Computed values

Crystal, Symmetry, Case, Functional, Remark, Result
gaseous W(CO)(N2), -, name: carbonyl(dinitrogen)tungsten, CCSD(T)//ωB97X-D3(BJ), "not checked against measurements; a ground state's spin is unsure; lacks the spin-orbit correction; not a one-electron transition, so may not be a spectrum's first strong band", vertical electron affinity 1.05 eV
amorphous oxide with a metal composition of In:Ga:Zn = 2:1:3, -, "In atom (bonded to 7 O; to 6 O without the defect; 3.96 Å from the defect) at interstitial H (charge -1; as a hydroxyl; nearest metals Zn at 2.4 Å, Ga at 2.5 Å, In at 2.7 Å, In at 2.7 Å and In at 2.7 Å)", r²SCAN, "such values missed their lab check, which had only other elements; a learned potential made the glass; metals trap two of the electrons, and in HSE06 such forms are almost never as stable as charge +1; includes a lasting rearrangement of the glass", indium-115 quadrupolar coupling C_Q -250 MHz; EFG asymmetry parameter η 0.43
isolated ruthenium adatom on an unsupported 2H-WS2 monolayer, -, -, r2SCAN+rVV10, such values missed their lab check, (+1/0) CTL above the VBM 0.52 eV; (+1/0) CTL below the CBM 1.46 eV; CTL (+1/0) w.r.t. vacuum -5.43 eV; (0/-1) CTL above the VBM 1.77 eV; (0/-1) CTL below the CBM 0.20 eV; CTL (0/-1) w.r.t. vacuum -4.18 eV
isolated system of one neutral phosphorus atom and one neutral yttrium atom, -, "lowest electronic state found, relative to the separate atoms", scalar-relativistic CCSD(T), not checked against measurements, interaction energy ΔE_int at 1.2 Å 50.33 eV; interaction energy ΔE_int at 1.3 Å 32.49 eV; interaction energy ΔE_int at 1.5 Å 13.59 eV; interaction energy ΔE_int at 1.6 Å 8.262 eV; interaction energy ΔE_int at 2 Å -1.402 eV; interaction energy ΔE_int at 2.2 Å -2.656 eV
cubic gallium monoarsenide, -, "Ti_Ga, net spin 0 μB at charge +1 and 1 μB at charge 0", HISS, -, "generalised configuration coordinate offset ΔQ between the +1 and 0 charge states 1.58 amu^½ Å; max. atomic displacement, +1/0 0.06 Å"
OH-terminated α-cristobalite SiO2(101) with 4.9 single Si-OH groups per nm², -, "band of the bend of OH bonded to Si (one mode per cell) at the reacting site after the step O-H* + InMe3 → O-InMe2* + CH4, 1.6 nm² cell", rev-vdW-DF2, such values missed their lab check in r2SCAN+rVV10; the product may have lower forms, ω_harm 1067 cm-1
surface reaction AlH2_ads → AlH_ads + H_ads on single-crystal Rh(111), -, -, optB88-vdW//rev-vdW-DF2, this method puts whole depositions too far uphill; a bond is so stretched that an adsorbate may be little more than its pieces, Δ_rE for separately adsorbed species -0.04 eV
aqueous [Ba(NH3)(H2O)8]²⁺, -, "capped square antiprismatic, singlet", ωB97M-V/SMD//B3LYP-D4 with no outer waters, -, IAO charge on Ba 1.82 e; intrinsic atomic orbital charge on the ammonia ligand 0.03 e; average IAO charge per water ligand 0.02 e; q_IAO(most positive H) 0.423 e
otherwise hydrogen-terminated Ge(001) 2x1 surface, -, "reaction AsH3(g) → AsH2* + H* (dissociative adsorption) at the two atoms of one dimer (bare Ge and bare Ge), 2.56 nm² cell", transition-state theory on HSE06-D3(BJ)//r2SCAN+rVV10, r2SCAN+rVV10 missed its lab check on barriers, "log rate (base 10, s⁻¹ per free site) with the gas at 1 Torr as the initial state, at 300 °C 3.9; log rate (base 10, s⁻¹ per free site) with the gas at 1 Torr as the initial state, at 400 °C 3.7; log rate (base 10, s⁻¹ per free site) with the gas at 1 Torr as the initial state, at 500 °C 3.5; log10 k_ads→TS (k in s⁻¹) at 300 °C 6.8; log10 k_ads→TS (k in s⁻¹) at 400 °C 7.7; log10 k_ads→TS (k in s⁻¹) at 500 °C 8.3"
h-RuHfP, -, -, GGA-PBEsol, not checked against measurements; the phonons aren't converged; the lattice has imaginary phonons at 295 K in one or more functionals, "EPC constant λ 1.48; transport e-ph coupling strength in the a direction, λ_tr,a 1.63; transport electron-phonon coupling constant λ_tr along c 1.43; logarithmic average phonon frequency ω_log 12.7 meV"
Rh2Si, "Pnma, #62", -, RPBE, not checked against measurements, Sharvin conductance per unit area through the (111) plane 0.511 ×10¹⁵ S/m²; orientation-averaged ballistic conductance per unit area 0.535 ×10¹⁵ S/m²
surface reaction (CH3)3CNH2_ads → CH3C(CH2)(CH3)NH2_ads + H_ads on single-crystal W(110), -, -, rev-vdW-DF2, not checked against measurements, Δ_rE for separately adsorbed species -0.66 eV
perovskite SrTiO3 with 4 Ca for Sr in 8 formula units, -, "one quasi-random cell, (001) film at -2% biaxial strain, space group P42mc", r2SCAN+rVV10, not checked against measurements; for one orientation of the dopants, computed bandgap 2.54 eV
"HfO2, polar orthorhombic Pca21 structure, O sublattice 6.25% vacant with no charge compensation", -, "stress-free, Hf32O60 cell", r2SCAN+rVV10, not checked against measurements, "mean static dielectric constant at fixed strain 21.8; mean optical dielectric constant 5.72; κ along the long axis a (static, fixed strain) 20.3; constant-strain static dielectric constant, b-axis component 23.4; κ along the polar axis c (static, fixed strain) 21.8"
N on O's site in amorphous In-Zn oxide (In:Zn = 1:3), -, "charge -1, as a nitride ion, with N bonded to Zn at 1.94 Å, Zn at 1.99 Å, In at 2.19 Å, Zn at 2.21 Å, In at 2.37 Å", r²SCAN, a learned potential made the glass, highest harmonic wavenumber of the defect with the host atoms frozen 589 cm-1; Bader charge of that N -1.52 e
gas-phase ligand-exchange reaction SiBr4 + AlH(CH3)2 → SiHBr3 + Al(CH3)2Br, -, -, PW6B95-D3(BJ)//ωB97X-D3(BJ), not checked against measurements, H(TS) − ΣH(isolated starting reactants) at 298 K for step 1 of 2 on the singlet path -11.1 kJ mol⁻¹
"H-covered Al(111) at a coverage of 21.8 H atoms/nm², starting from the clean surface", -, 0.83 nm² cell, r2SCAN+rVV10, "a rebuilt layer, which a real surface needn't reach; from a provisional projection", arithmetic mean of the H-Al ICOHP over added H atoms bonded to 2 Al -3.14 eV; mean hydrogen–aluminum bond order (ICOBI) for added hydrogen bound to 2 Al 0.41
"atomic Cl adsorbed on GaN(0001), with H on three in four of the top Ga atoms", -, coverage 0.95 per nm², HSE06-D3//r2SCAN+rVV10, "not checked against measurements; the program warned about an electronic state; a self-trapped state could be lower; the gap nearly closes, so it's sensitive to the cell and method; the slab has an unscreened polarization field; at best metastable, as a reacted form is lower in r2SCAN+rVV10", "adsorption energy, defined as E(adsorbate/surface) − E(surface) − E(free adsorbate) -1.29 eV; adsorption energy E_ads, with ½ E(Cl2) as the adsorbate reference 0.03 eV"
α-Al2O3, R-3c, "Ge on Al's site, charge -1, atom: Ge with 6 O at 2.07 to 2.30 Å, part of the defect", r²SCAN, -, ground-state Bader charge of Ge 1.36 e
isolated system of one neutral titanium atom and one neutral bromine atom, -, "lowest electronic state found, relative to the separate atoms", scalar-relativistic r2SCAN, not checked against measurements, interaction energy ΔE_int at 0.6 Å 744.9 eV; interaction energy ΔE_int at 0.7 Å 458.1 eV; interaction energy ΔE_int at 0.8 Å 292.4 eV
gas-phase dissociative electron attachment e⁻ + tBu-amd → CH3CNC(CH3)3⁻ + NtBu, -, "parent molecule: the neutral radical of the N,N'-di-tert-butylacetamidinato ligand", ωB97M-V//ωB97X-D3(BJ), not checked against measurements, thermochemical threshold E_th(0 K) 2.49 eV
V_O in a-In-Ga-Zn-O (In:Ga:Zn = 4:1:1), -, -, HSE06 + transition-state theory with r2SCAN prefactors, a learned potential made the glass; not checked against measurements, "SD over samples of the activation energy for defect diffusion (charge +2, 100–400 °C) 0.27 eV"
gaseous Al(vinyl)Cl, -, name: chloro(vinyl)aluminium, r2SCAN-D4//ωB97X-D3(BJ), not checked against measurements, ionization energy without geometry relaxation 7.92 eV; IE_ad 7.10 eV; vertical electron affinity 0.96 eV; adiabatic electron affinity 1.46 eV; anion vertical detachment energy 1.85 eV
Au on Ru's site in amorphous Ru37Ta37N26, -, mean over sites, PBEsol on r2SCAN geometries, not checked against measurements; a learned potential made the glass; only 2 sites gave a value, substitutional formation energy referenced to bulk Au and bulk Ru 0.52 eV